DFT results

r2SCAN predicts that an O atom (neighbours Zn at 1.98 Å (which has 4 O), Ga at 2.01 Å (5 O), In at 2.14 Å (5 O), In at 2.37 Å (4 O); 2.31 Å from the defect) at an O vacancy holding one H (charge -1; as H on metal; the missing O was bonded to 2 In and 2 Zn; nearest metals In at 1.3 Å, In at 1.7 Å, In at 2.8 Å, Zn at 3.8 Å and Ga at 3.8 Å) in amorphous In-Ga-Zn oxide (In:Ga:Zn = 3:1:2) (remark: such values missed their lab check; a learned potential made the glass; metals trap two of the electrons, and in HSE06 such forms are almost never as stable as charge +1) has a nuclear quadrupole coupling constant C_Q of ¹⁷O of -2.13 MHz and an asymmetry η_Q of the quadrupole coupling tensor of 0.42.

LAK on r2SCAN geometries gives an O atom (bonded to 1 In, 1 Ga and 2 Zn; 3.30 Å from the defect) at an O vacancy (charge +2; the missing O was bonded to 1 In and 2 Zn; nearest metals In at 2.2 Å, Zn at 2.4 Å, Zn at 2.5 Å, Ga at 2.7 Å and Ga at 2.8 Å) in amorphous InGaZnO4 (remark: such values missed their lab check; a learned potential made the glass) a nuclear quadrupole coupling constant C_Q of ¹⁷O of -1.99 MHz.

HSE06 on r2SCAN geometries gives an O atom (of a hydroxyl; neighbours In at 2.20 Å (which has 5 O), Zn at 2.27 Å (4 O), In at 2.49 Å (6 O); H at 0.977 Å; 0.98 Å from the defect) at interstitial H (charge +1; as a hydroxyl; nearest metals Zn at 2.6 Å, In at 2.6 Å, In at 2.6 Å, Zn at 3.0 Å and Ga at 3.0 Å) in amorphous In-Ga-Zn-O (In:Ga:Zn = 2:1:1) (remark: such values missed their lab check; a learned potential made the glass; the sign means little, as η is near 1) a nuclear quadrupole coupling constant C_Q of ¹⁷O of 5.86 MHz and an asymmetry η_Q of the quadrupole coupling tensor of 0.87.

HSE06 on r2SCAN geometries predicts that an O atom (bonded to 1 In and 3 Zn; 2.70 Å from the defect) at interstitial H (charge -1; as a hydroxyl; nearest metals Zn at 2.0 Å, Zn at 2.2 Å, Zn at 2.6 Å, In at 2.6 Å and Zn at 2.7 Å) in indium zinc oxide (amorphous, 1 In per 3 Zn) (remark: such values missed their lab check; a learned potential made the glass; it may ionize in a larger cell; metals trap two of the electrons, and in HSE06 such forms are almost never as stable as charge +1) has a nuclear quadrupole coupling constant C_Q of ¹⁷O of 1.67 MHz.